DFT results

Crystal  Case  Theory  Remark  Result
clean rutile TiO<sub>2</sub>(110) slab  ordered monolayer of the phosphonic acid C12H24F3O3P (R-PO(OH)2 → RPO3H* + H*, R = 12,12,12-trifluorododecyl, H* on a surface anion)  BEEF-vdW on rev-vdW-DF2 geometries  not checked against measurements; sensitive to the slab's thickness; a small difference, which magnifies errors; at one density or more, not every molecule is bonded to the surface; at one density or more, protons moved, so the layer isn't quite the equation's product  energy change per molecule added on taking the packing density from 3.49 to 3.92 per nm² (negative if energy is released) -1.2 eV
pristine GaN(10-10)  ordered monolayer of the carboxylic acid C12H22O2 (R-COOH → RCOO* + H*, R = undec-10-enyl, H* on a surface anion)  rev-vdW-DF2  not checked against measurements; a small difference, which magnifies errors  energy change per molecule added on taking the packing density from 2.43 to 3.04 per nm² (negative if energy is released) -4.5 eV; energy change per molecule added on taking the packing density from 3.04 to 4.06 per nm² (negative if energy is released) -2.8 eV